Calculated properties

We ran r²SCAN on Nb₃TaMg₂N₆ [C2/m, #12] and found that its ⟨q_Bader⟩(Mg) is 1.73 e, its ⟨q_Bader⟩(Ta) is 2.40 e, its ⟨q_Bader⟩(Nb) is 1.84 e and its ⟨q_Bader⟩(N) is -1.90 e.
We ran r²SCAN on CuPt₄NiFe₂ [P4mm, #99] and found that its ⟨q_Bader⟩(Fe) is 0.80 e, its ⟨q_Bader⟩(Ni) is 0.45 e, its ⟨q_Bader⟩(Pt) is -0.60 e and its ⟨q_Bader⟩(Cu) is 0.37 e.
We ran r2SCAN+U on V₁₁NiSr₂O₂₂ [Pm, #6] and found that its ⟨q_Bader⟩(Sr) is 1.66 e, its ⟨q_Bader⟩(Ni) is 1.33 e, its ⟨q_Bader⟩(V) is 2.06 e and its ⟨q_Bader⟩(O) is -1.24 e.
When CaGeO3 perovskite [Pnma] is calculated with r²SCAN, the ⟨q_Bader⟩(Ca) is 1.60 e, the ⟨q_Bader⟩(Ge) is 2.56 e and the ⟨q_Bader⟩(O) is -1.39 e.
When AuCsBrCl₂ [I4/mmm, #139] is calculated with r2SCAN+rVV10, the ⟨q_Bader⟩(Cs) is 0.88 e, the ⟨q_Bader⟩(Au) is 0.55 e, the ⟨q_Bader⟩(Br) is -0.48 e and the ⟨q_Bader⟩(Cl) is -0.48 e.
We ran r²SCAN on RhSrAs₂ [Imm2, #44] and found that its ⟨q_Bader⟩(Sr) is 1.40 e, its ⟨q_Bader⟩(Rh) is -0.30 e and its ⟨q_Bader⟩(As) is -0.55 e.
We ran r2SCAN+rVV10 on BiBa₂ [I4/mmm, #139] and found that its ⟨q_Bader⟩(Ba) is 0.94 e and its ⟨q_Bader⟩(Bi) is -1.89 e.
When Bi₃O₇As [R3m, #160] is calculated with r²SCAN, the ⟨q_Bader⟩(Bi) is 1.98 e, the ⟨q_Bader⟩(As) is 2.80 e and the ⟨q_Bader⟩(O) is -1.25 e.